In experiments on AgReO4 (I41/a), the formation enthalpy is -736.38 kJ/mol. When scheelite-type AgReO₄ is calculated with SevenNet-0+D3(BJ) (machine-learned potential), the ΔHf is -1.29 eV atom⁻¹.
When V12SnGeSi2 (space group Fm-3) is calculated with DFT (PBE), the ΔHf is -0.33 eV atom⁻¹.
We ran PBE+D3(BJ) on In₄Se₃S (space group Pm, monoclinic) and found that its ΔHf is -0.50 eV atom⁻¹.
We ran r2SCAN meta-GGA on YMn₆Sn₄Ge₂ (space group P6/mmm, hexagonal) (remark: doubtful: it includes the strain energy of another functional's geometry) and found that its ΔHf is -0.23 eV atom⁻¹.
When Na6I5Cl (space group C2/m) is calculated with SevenNet-0 (machine-learned potential), the ΔHf is -1.46 eV atom⁻¹.
We ran PET-OMAD-S (machine-learned potential) on W₂Mo (space group P3̄m1, trigonal) and found that its ΔHf is 0.00 eV atom⁻¹.
When Rb₂Ca₂Cl₅Br (space group Cmmm, orthorhombic) is calculated with DFT (PBEsol), the ΔHf is -2.25 eV atom⁻¹.
When Ga₃Al₂NP₄ (space group R3m, rhombohedral) is calculated with PET-OMat-S (machine-learned potential), the ΔHf is -0.42 eV atom⁻¹.
We ran SevenNet-l3i5 (machine-learned potential) on FeB-type YNi and found that its ΔHf is -0.45 eV atom⁻¹.
When ScGe (space group Cmcm, orthorhombic) is calculated with DFT (PBE) (remark: doubtful: it includes the strain energy of another functional's geometry), the ΔHf is -0.82 eV atom⁻¹.
When TaWMo₂P₄ (space group Pmm2, orthorhombic) is calculated with TPSS, the ΔHf is -0.65 eV atom⁻¹.
When a free-standing 2D crystal of Tl₅InI₆ is calculated with DFT (PBEsol) (remark: doubtful: it includes the strain energy of another functional's geometry), the ΔHf is -0.63 eV atom⁻¹.
When Sb₃AsP₄ (space group P1, triclinic) is calculated with PBE+D3(BJ), the ΔHf is 0.09 eV atom⁻¹.
When La2CoNi7Zn2 (space group P-6m2) is calculated with DFT (PBEsol), the ΔHf is -0.26 eV atom⁻¹.
We ran DFT (PBE) on IrCuAl2 (space group Cmme) and found that its ΔHf is -0.66 eV atom⁻¹.
We ran MACE-MPA-0 (machine-learned potential) on MgCd₂Zn₃O₆ (space group P3m1, trigonal) and found that its ΔHf is -1.59 eV atom⁻¹.
When Ti₃PdSi₄ (space group Pm, monoclinic) is calculated with TPSS (remark: doubtful: it includes the strain energy of another functional's geometry), the ΔHf is -0.61 eV atom⁻¹.
We ran DFT-LDA on SnHfGeSiO₈ (space group Pm, monoclinic) (remark: doubtful: it includes the strain energy of another functional's geometry) and found that its ΔHf is -2.64 eV atom⁻¹.
When BiSbSeTe₂ (space group Pm, monoclinic) is calculated with DFT-LDA (remark: doubtful: it includes the strain energy of another functional's geometry), the ΔHf is -0.19 eV atom⁻¹.
We ran DFT (PBEsol) on MgAl (space group Fd3̄m, cubic) and found that its ΔHf is 0.04 eV atom⁻¹.
We ran PBE+D4 on InAl₄P₃As₂ (space group Cm, monoclinic) (remark: doubtful: it includes the strain energy of another functional's geometry) and found that its ΔHf is -0.47 eV atom⁻¹.
We ran DFT (PBEsol) on Zr₃WO₈ (space group P4̄m2, tetragonal) (remark: doubtful) and found that its ΔHf is -2.97 eV atom⁻¹.
When Hf3Ti3Mo2N4 (space group C2) is calculated with r2SCAN meta-GGA, the ΔHf is -1.16 eV atom⁻¹.
We ran DFT (PBE) on KNbS₂ (space group P6₃/mmc, hexagonal) (remark: doubtful: it includes the strain energy of another functional's geometry) and found that its ΔHf is -1.30 eV atom⁻¹.